compound & system & method & remark & calculated band gap (counting any defect levels) [eV] \\
\hline
P21/c monoclinic phase of HfO$_2$ with C dopants occupying 12.5% of cation sites & no applied stress, one SQS realization with cell contents Hf$_{28}$C$_4$O$_{64}$ & HSE06 on r2SCAN+rVV10 geometries & not checked against measurements & 5.40 \\
wurtzite Al0.67Sc0.33N with Y on 16.7% of the cation sites & (0001) film at +3% biaxial strain, one quasi-random Al24Sc16Y8N48 cell & PBEsol & the same calculation in HSE06 missed its lab check & 1.66 \\